Simulation summary

When the reaction [C11H19O2]* + Mo(CO)6 → [C11H19O2]Mo(CO)5* + CO at a full inhibitor layer of 2,2,6,6-tetramethyl-3,5-heptanedione (enol) (bound by Hthd + OH* → C11H19O2* + H2O; 1.4 per nm²) on a-SiO₂ (4.1 OH/nm²) (supercell area 1.45 nm², p_gas = 10 Pa) is calculated with transition-state theory on r2SCAN+rVV10 (remark: not checked against measurements; an unconfirmed saddle; one patch of a glass that a learned potential made; the reference layer relaxed to a lower form; the slab has a lower form; with estimated vibrations), the base-10 logarithm of the Arrhenius A factor for reaction from the adsorbed precursor state in s⁻¹ at 250 °C is 12.1 and the log k (base 10, k in s⁻¹) for the surface reaction from the adsorbed state at 250 °C is -7.3.
When the reaction HfCl4 → HfCl3* + Cl* at a full inhibitor layer of benzaldehyde (bound by benzaldehyde → C7H5O* + ½ H2; 2.0 per nm²), less one molecule per cell, on clean tungsten (110) surface (supercell area 1.48 nm², p_gas = 10 Pa) is calculated with transition-state theory on r2SCAN+rVV10 (remark: not checked against measurements; with estimated vibrations), the base-10 logarithm of the Arrhenius A factor for reaction from the adsorbed precursor state in s⁻¹ at 250 °C is 13.1 and the log k (base 10, k in s⁻¹) for the surface reaction from the adsorbed state at 250 °C is 11.9.
We ran transition-state theory on r2SCAN+rVV10 on the reaction [C4H10O3P]* + Mo(PhEt)2 → [C4H10O3P]Mo(PhEt)* + PhEt (Mo(PhEt)2 = bis(ethylbenzene)molybdenum) at a full inhibitor layer of butylphosphonic acid (bound by BuPO3H2 → PC4H10O3* + ½ H2; 5.6 per nm²) on clean TiN(100) (supercell area 1.78 nm², p_gas = 10 Pa) (remark: not checked against measurements; from a constrained structure, not a true saddle; with estimated vibrations) and found that its base-10 logarithm of the Arrhenius A factor for reaction from the adsorbed precursor state in s⁻¹ at 250 °C is 12.8 and its log k (base 10, k in s⁻¹) for the surface reaction from the adsorbed state at 250 °C is -69.4.
When the reaction Hf(NMe2)4 → Hf(NMe2)3* + NMe2* (opening one of the surface's Si-N bonds; Hf(NMe2)4 = tetrakis(dimethylamido)hafnium) on amorphous Si3N4 with 4.3 F and 4.3 NH per nm² (1.16 nm² cell, gas at 10 Pa) is calculated with transition-state theory on r2SCAN+rVV10 (remark: this method missed its lab check on sticking probabilities; crowded by its periodic images; its edge-sharing tetrahedra may be unusually reactive; one patch of a glass that a learned potential made; the saddle may be that of another motion; the slab has a lower form), the base-10 logarithm of the Arrhenius A factor for reaction from the adsorbed precursor state in s⁻¹ at 250 °C is 12.7 and the log k (base 10, k in s⁻¹) for the surface reaction from the adsorbed state at 250 °C is 8.6.
When the reaction [C4H9S]* + Mo(CO)6 → [C4H9S]Mo(CO)5* + CO at a full inhibitor layer of butanethiol (bound by BuSH → C4H9S* + ½ H2; 5.9 per nm²) on clean molybdenum (110) surface (supercell area 1.54 nm², p_gas = 10 Pa) is calculated with transition-state theory on r2SCAN+rVV10 (remark: not checked against measurements; a structure isn't fully relaxed; from a constrained structure, not a true saddle; with estimated vibrations), the base-10 logarithm of the Arrhenius A factor for reaction from the adsorbed precursor state in s⁻¹ at 250 °C is 10.4 and the log k (base 10, k in s⁻¹) for the surface reaction from the adsorbed state at 250 °C is -35.9.
When the reaction Hf(OtBu)4 → Hf(OtBu)3* + OtBu* (Hf(OtBu)4 = tetrakis(tert-butoxo)hafnium) at a full inhibitor layer of butanethiol (bound by BuSH → C4H9S* + ½ H2; 5.7 per nm²), less one molecule per cell, on bare Ru(0001) (1.57 nm² cell, gas at 10 Pa) is calculated with transition-state theory on r2SCAN+rVV10 (remark: not checked against measurements; from a constrained structure, not a true saddle; the inhibitors move aside, over an unknown barrier; with estimated vibrations), the base-10 logarithm of the Arrhenius A factor for reaction from the adsorbed precursor state in s⁻¹ at 250 °C is 11.8 and the log k (base 10, k in s⁻¹) for the surface reaction from the adsorbed state at 250 °C is -52.8.
When the reaction GaMe3 → GaMe2* + Me* (GaMe3 = trimethylgallium) on a-Al₂O₃ (7.2 OH/nm²) (supercell area 1.11 nm², p_gas = 10 Pa) is calculated with transition-state theory on r2SCAN+rVV10 (remark: this method missed its lab check on sticking probabilities; includes a surface proton's move; one patch of a glass that a learned potential made; other bonds change too; the slab has a lower form; with estimated vibrations), the base-10 logarithm of the Arrhenius A factor for reaction from the adsorbed precursor state in s⁻¹ at 250 °C is 12.9 and the log k (base 10, k in s⁻¹) for the surface reaction from the adsorbed state at 250 °C is -2.2.
When the reaction AlMe3 → AlMe2* + Me* (AlMe3 = trimethylaluminium) on clean copper (111) surface (supercell area 0.88 nm², p_gas = 10 Pa) is calculated with transition-state theory on r2SCAN+rVV10 (remark: this method missed its lab check on sticking probabilities; a lower path may exist), the base-10 logarithm of the Arrhenius A factor for reaction from the adsorbed precursor state in s⁻¹ at 250 °C is 12.7 and the log k (base 10, k in s⁻¹) for the surface reaction from the adsorbed state at 250 °C is 11.1.